m-ZrO2, Si dopant on a Zr site, net spin 1 μB at charge +1 and 0 μB at charge 0, in a metastable form at charge +1
functional: HSE06 hybrid DFT
transition level above valence band (+1/0): 0.73 eV
transition level below conduction band (+1/0): 4.56 eV

β-SiC, Al dopant on a C site
functional: r2SCAN with HSE06 band edges
remark: this method missed its lab check
transition level above valence band (+1/0): 1.49 eV
transition level below conduction band (+1/0): 0.74 eV
transition level above valence band (0/-1): 1.96 eV
transition level below conduction band (0/-1): 0.27 eV
experimental value: SiC (3C, F-43m): defect level above the valence band = 200 meV (for Al, acceptor, approximate value, Hall effect), defect level above the valence band = 270 meV (for Al, acceptor, shallowest site)

monoclinic HfO2 in P21/c, Mo on Hf's site, in its lowest form at each charge
functional: HSE06 hybrid DFT
remark: not checked against measurements
transition level above valence band (+1/0): 2.60 eV
pressure coefficient of the transition level's height above the valence band (+1/0): 10 meV/GPa
pressure coefficient of the transition level's depth below the conduction band (+1/0): -10 meV/GPa

P substituting for S in free-standing monolayer 2H-WS2
functional: dielectric-dependent range-separated hybrid r2SCAN
remark: such values missed their lab check
transition level above valence band (0/-1): 0.98 eV
transition level below conduction band (0/-1): 1.95 eV
transition level relative to the vacuum level (0/-1): -5.45 eV

Cu2O in Pn-3m, C on O's site
functional: G0W0@r2SCAN + r2SCAN relaxation energies
remark: spin-orbit coupling matters here, and is left out; a charge may not be stable; the carriers probably lie mostly on the host's atoms; not converged with the cell's size; not checked against measurements
transition level above valence band (-1/-2): 1.60 eV

Ti atom at an interstitial site inside a suspended 2H-MoS2 monolayer
functional: rev-vdW-DF2
remark: the same atoms are lower as another defect; such values missed their lab check
transition level above valence band (+1/0): 0.26 eV
transition level below conduction band (+1/0): 1.47 eV
transition level relative to the vacuum level (+1/0): -5.90 eV
transition level above valence band (0/-1): 1.27 eV
transition level below conduction band (0/-1): 0.46 eV
transition level relative to the vacuum level (0/-1): -4.89 eV

InGaZnO4 in #10, complex formed by an Al dopant on a Zn site and a Li dopant on a Zn site, with its cations ordered, in its lowest form at each charge
functional: HSEsol
remark: not checked against measurements
transition level above valence band (+1/0): 0.12 eV
pressure coefficient of the transition level's height above the valence band (+1/0): -23 meV/GPa
pressure coefficient of the transition level's depth below the conduction band (+1/0): 46 meV/GPa

substitutional Co on the N site (Co_N) in freestanding monolayer h-BN
functional: r2SCAN+rVV10 + SOC
remark: such values missed their lab check
transition level above valence band (+1/0): 0.50 eV
transition level relative to the vacuum level (+1/0): -5.54 eV
transition level above valence band (0/-1): 4.25 eV
transition level relative to the vacuum level (0/-1): -1.79 eV

beta-Si3N4 in #176, complex formed by a Mg dopant on a Si site and a missing N atom, on the N site with 3 Si neighbours at a mean 1.73 Å, net spin 0 μB at charge +1 and 1 μB at charge 0
functional: r2SCAN meta-GGA
remark: one charge is never the lowest (negative U); this method missed its lab check
transition level above valence band (+1/0): 0.90 eV
transition level below conduction band (+1/0): 4.09 eV

Pd on Te's site in free-standing monolayer 2H-MoTe2
functional: dielectric-dependent range-separated hybrid r2SCAN
remark: the defect holds the carrier little better than the perfect sheet does; such values missed their lab check
transition level above valence band (-1/-2): 2.11 eV
transition level below conduction band (-1/-2): -0.21 eV
transition level relative to the vacuum level (-1/-2): -3.28 eV

diamond cubic Si, complex formed by As on a lattice site and a N interstitial defect, in its lowest form at each charge
functional: r2SCAN meta-GGA
remark: the pair may not be bound; one charge would lose its carrier to a band
transition level above valence band (+2/0): -0.07 eV
pressure coefficient of the transition level's height above the valence band (+2/0): 6 meV/GPa
pressure coefficient of the transition level's depth below the conduction band (+2/0): -24 meV/GPa